DFT results

Task: estimate the r²SCAN result for an O atom (bonded to 1 In and 2 Ga at 1.85 to 2.08 Å) in amorphous InGaZnO4 of low density (5.24 g/cm³) (defect-free, quenched sample 3) (remark: such values missed their lab check; a learned potential made the glass).
Answer: C_Q(¹⁷O) 6.12 MHz and asymmetry parameter η of the electric field gradient tensor 0.26

Q: What does HSE06 on r2SCAN geometries give for an O atom (bonded to 2 In and 2 Zn; 3.95 Å from the defect) at interstitial H (charge -1; as a hydroxyl; nearest metals In at 2.3 Å, Zn at 2.5 Å, In at 2.6 Å, Zn at 2.8 Å and In at 2.9 Å) in amorphous 4:2:3 indium-gallium-zinc oxide (remark: such values missed their lab check; a learned potential made the glass; metals trap two of the electrons, and in HSE06 such forms are almost never as stable as charge +1; includes a lasting rearrangement of the glass; the sign means little, as η is near 1)?
A: The C_Q(¹⁷O) is 1.93 MHz.